Calculated properties

Formula, Symmetry, System, Functional, Remark, Result
Mo1 S3 Se1 Ta1, "P3m1, #156", -, hybrid DFT (HSE06), -, DOS within ~0.4 eV of EF 0.294 states/eV per atom
Mg2ZnO3, Ama2, "(010) surface, 11.9 Å film", HISS, -, calculated energy band gap 4.5 eV
As1 N1 V3, "Cmcm, #63", "(110) slab, 5.9 Å film", PET-OMAD-S (machine-learned potential), -, specific surface energy 2.0 J m-2
I3 Ru1, "P6₃/mcm, #193", -, rVV10, doubtful: the cell's symmetry or starting geometry may have kept it from a lower structure, DOS within ~0.4 eV of EF 0.936 states/eV per atom